First-principles data

Cs2SnP2 (Ibam) | r²SCAN+rVV10 shifted to the HSE06 gap | refractive index along the a axis at 589 nm 2.55 | refractive index n along [010] at λ = 589 nm 2.58 | refractive index for 589 nm light polarised parallel to the c-axis 2.90
RbEu(SO4)2 (C2/c) | r²SCAN shifted to the HSE06 gap | index of refraction at 589 nm along a principal axis tilted 29° from a 1.65 | n (λ = 589 nm, E at 17° to c) 1.73 | refractive index n along [010] at λ = 589 nm 1.75